Sn-doped polar orthorhombic HfO2 (Pca2₁) with Sn on 3.12% of cation sites, stress-free, one quasi-random Hf31SnO64 cell, uniform polarization reversal with the polar and spacer layers swapping roles; DFT (PBEsol) (remark: the same calculation in r2SCAN+rVV10 missed its lab check; real films switch at far lower fields); intrinsic coercive field from the path's steepest slope (forward) 15.2 MV/cm; intrinsic coercive field from the path's steepest slope (backward) 15.3 MV/cm
amorphous InGaZnO4 (cooled at 270 K/ps), In atom (bonded to 6 O; 2.73 Å from the defect) at interstitial H (charge +1; as a hydroxyl; nearest metals Ga at 2.4 Å, Zn at 2.6 Å, Ga at 2.6 Å, In at 2.7 Å and In at 2.7 Å); HSE06 on r2SCAN geometries (remark: such values missed their lab check, which had only other elements; a learned potential made the glass; the sign means little, as η is near 1); quadrupole coupling C_Q of ¹¹⁵In 226 MHz